At the HSE06 level, rhombohedral AlZn2SbO6 (R3, No. 146) shows a V/N of 10.1 Å³ per atom. According to PET-OMat-S (machine-learned potential), monoclinic BaGe3TeSe3 (Cm, No. 8) has a V/N of 29.3 Å³ per atom.